Computed values

At the PBEsol level, Zn_6/GaAs(110) (clean surface) (lowest form found, unreacted with the surface) (remark: the same calculation in r2SCAN+rVV10 missed its lab check; the flat form isn't level) shows a −E_form per atom of the adsorbed cluster, relative to isolated adatoms (positive = stable) of 0.07 eV, a reaction energy for cluster(N) → cluster(N−1) + isolated adatom, all adsorbed of 0.24 eV, a ΔE per atom relative to bulk metal of 0.55 eV, a cluster binding energy per atom with respect to atoms in vacuum (> 0 if bound) of 1.04 eV, a splitting energy into 4-atom + 2-atom adsorbed clusters of 0.44 eV and a splitting energy into 3-atom + 3-atom adsorbed clusters of -0.01 eV. At the r²SCAN+rVV10 level, Mg_6 on Ru(0001) with 1 ML of H in fcc hollows (lowest form found, unreacted with the surface) (remark: this method missed its lab check) shows a −E_form per atom of the adsorbed cluster, relative to isolated adatoms (positive = stable) of 0.22 eV, a reaction energy for cluster(N) → cluster(N−1) + isolated adatom, all adsorbed of 0.35 eV, a ΔE per atom relative to bulk metal of -0.04 eV, a cluster binding energy per atom with respect to atoms in vacuum (> 0 if bound) of 1.86 eV, a splitting energy into 4-atom + 2-atom adsorbed clusters of 0.45 eV and a splitting energy into 3-atom + 3-atom adsorbed clusters of -0.11 eV.